Simulation summary

| compound | space group | case | theory | remark | result |
|---|---|---|---|---|---|
| Ti (titanium) | P63/mmc | Mg_Ti at an edge ⟨a⟩ dislocation with a prismatic glide plane, slip vector 1/3⟨11-20⟩, slip plane (1-100), dislocation line parallel to [0001], linear defect density 1 per 9.2 Å | PBEsol | the same calculation in r2SCAN missed its lab check in other metals | binding energy to the dislocation (positive if they attract) 0.22 eV |
| SiC (silicon carbide) | P63mc | phosphorus on the silicon sublattice at the Si core of a basal 90° Shockley partial, 4H polytype, Burgers vector 1/3⟨1-100⟩, line along ⟨11-20⟩, glide plane (0001), core structure: glide set, with the double-period reconstruction, one defect per 12.3 Å of line | HSE06 on r2SCAN geometries | the same calculation in r2SCAN missed its lab check in Si | binding energy to the dislocation (positive if they attract, charge +1) 0.70 eV |
| Mo (molybdenum) | Im-3m | V solute substituting for Mo at the edge dislocation with Burgers vector 1/2⟨111⟩, 1/2⟨111⟩(110) slip system, dislocation line along ⟨112⟩, one defect every 7.7 Å along the dislocation | RPBE on PBEsol geometries | the same calculation in r2SCAN missed its lab check in other metals | binding energy to the dislocation (positive if they attract) 0.25 eV |
| Ru (ruthenium) | P63/mmc | nickel solute on a ruthenium site at an edge ⟨a⟩ dislocation on the basal plane, b = 1/3⟨11-20⟩, line direction ⟨1-100⟩, slip plane (0001), one defect per 9.3 Å of dislocation line | RPBE on PBEsol geometries | the same calculation in r2SCAN missed its lab check in other metals | binding energy to the dislocation (positive if they attract) 0.78 eV |
| Rh (rhodium) | Fm-3m | phosphorus replacing rhodium at the 60-degree (1/2)⟨110⟩ dislocation, 1/2⟨110⟩(111) slip system, dislocation line along ⟨110⟩, one defect every 8.0 Å along the dislocation | RPBE on PBEsol geometries | the same calculation in r2SCAN missed its lab check in other metals | binding energy to the dislocation (positive if they attract) 0.91 eV |
| GaAs (gallium arsenide) | F-43m | C substituting for Ga at the Ga core of a 30° Shockley partial, Burgers vector 1/6⟨112⟩, line along ⟨110⟩, glide plane (111), core structure: glide set, with its core atoms paired along the line, one defect per 16.0 Å of line | HSE06 on r2SCAN geometries | the same calculation in r2SCAN missed its lab check in Si | binding energy to the dislocation (positive if they attract, charge 0) 1.47 eV |
| GaN (gallium nitride) | P63mc | S replacing N at a screw-type threading dislocation with a c-type Burgers vector, b = [0001], line direction [0001], lowest-energy core found, one defect every 10.4 Å along the line | HSE06 on r2SCAN geometries | the same calculation in r2SCAN missed its lab check in Si | binding energy to the dislocation (positive if they attract, Fermi level 1.36 eV above the valence band) 1.84 eV; binding energy to the dislocation (positive if they attract, Fermi level 3.07 eV above the valence band) 2.39 eV |
| Cu (copper) | Fm-3m | tantalum replacing copper at the 60-degree (1/2)⟨110⟩ dislocation, 1/2⟨110⟩(111) slip system, dislocation line along ⟨110⟩, one defect every 7.6 Å along the dislocation | PBEsol | the same calculation in r2SCAN missed its lab check | binding energy to the dislocation (positive if they attract) 0.29 eV |
| C (carbon) | Fd-3m | substitutional As on the C site at the Lomer dislocation core, Burgers vector 1/2⟨110⟩, line along ⟨110⟩, glide plane (001), core structure: 5/7 ring, one defect per 10.1 Å of line | r²SCAN | this method missed its lab check in Si; the crystal between the cell's cores is strongly sheared | binding energy to the dislocation (positive if they attract, Fermi level 0.05 eV above the valence band) 4.98 eV; binding energy to the dislocation (positive if they attract, Fermi level 3.5 eV above the valence band) 6.63 eV |
| Nb (niobium) | Im-3m | fluorine interstitial at a screw dislocation with Burgers vector b = 1/2⟨111⟩, Burgers vector b = 1/2⟨111⟩, ξ = ⟨111⟩, linear defect density of 1 per 8.5 Å | RPBE on PBEsol geometries | the same calculation in r2SCAN missed its lab check in other metals | binding energy to the dislocation (positive if they attract) 0.10 eV |
| Si (silicon) | Fd-3m | Mg interstitial at the interstitial-type Frank partial dislocation, Burgers vector 1/3⟨111⟩, line along ⟨110⟩, fault plane (111), core structure: 5/7 ring, with every atom fourfold, one defect per 15.4 Å of line | r²SCAN | this method missed its lab check | binding energy to the dislocation (positive if they attract, Fermi level 0.16 eV above the valence band) 0.75 eV; binding energy to the dislocation (positive if they attract, Fermi level 0.42 eV above the valence band) 0.92 eV |
| Ge (germanium) | Fd-3m | Ge-site B at a perfect (undissociated) screw dislocation, Burgers vector 1/2⟨110⟩, line along ⟨110⟩, core structure: glide set, reconstructed with a double period, one defect per 16.1 Å of line | HSE06 on r2SCAN geometries | the same calculation in r2SCAN missed its lab check in Si; an electronic state is unsure | binding energy to the dislocation (positive if they attract, charge -1) 0.07 eV |